DFT results

AlN:Tl (P63mc, [Tl] = 1.3×10²¹ cm⁻³, 2.78% of Al sites), periodic array of neutral dopants, at the undoped r2SCAN lattice, site symmetry 3m / r2SCAN (remark: not checked against measurements) / mean bond distance between the thallium atom and its first neighbours 2.153 angstrom / shortest bond length around Tl 2.146 angstrom / longest first-neighbour distance around the thallium atom 2.175 angstrom / Tl off-center displacement 0.03 angstrom / average first-nearest-neighbor (1NN) distance at the host site prior to substitution 1.891 angstrom